Task: estimate the optB88-vdW result for PbVO3 in P21/m (spins ferromagnetic).
Answer: largest spin moment on one atom 0.967 μB

Q: What does OFR2 give for FeRhPtNi intermetallic in No. 47 (remark: doubtful: it includes the strain energy of another functional's geometry)?
A: The formation energy is -0.13 eV/atom.

Task: estimate the DFT (PBEsol) result for zirconium vanadium carbide (ZrV2C2) in No. 71.
Answer: formation energy -0.71 eV/atom

Task: estimate the HSE06 hybrid DFT result for LiSc2BiO6 in R3 (-0.75% biaxial strain in the (0001) plane).
Answer: theoretical smallest direct gap 4.076 eV, hole mass (harmonic mean over directions) 1.857 m_e, energy relative to the unstrained cell 1.215 meV/atom and mean in-plane stress, positive in tension -2.201 GPa

Q: What does HSE06 hybrid DFT give for MnSO4 in No. 63 (+4.5% shear strain between [010] and [100])?
A: The net magnetic moment is 0.83 μB/atom.

Task: estimate the DFT (PBEsol) result for SnMg2S2Te in No. 156.
Answer: hole mass (harmonic mean over directions) 0.466 m_e

Task: estimate the rVV10 result for CO2 in No. 167.
Answer: formation energy -1.44 eV/atom

Task: estimate the r2SCAN meta-GGA result for chromium boride (Cr5B3) in No. 140 (at 12 GPa).
Answer: change in volume -3.524 %